Calculated properties

Formula; Space group; System; Method; Remark; Energy of substitution [eV]
9R-RuBaO3; -; Y replacing Ba (site 2 of 2), 1 in 6; r2SCAN+SOC; doubtful: it includes the strain energy of another functional's geometry; -0.5
Zn6Mg2S7Se; P3m1, trigonal; Cl replacing S (site 4 of 7), 1 in 21; MACE-MPA-0+D3(BJ) (machine-learned potential); -; 0.1
Sn3Cu10; P63/m, hexagonal; Bi replacing Sn, 1 in 6; PBEsol; -; 1.1
SiBiSe3; R-3, rhombohedral; Al replacing Si, 1 in 6; MACE-MPA-0+D3(BJ) (machine-learned potential); -; -0.1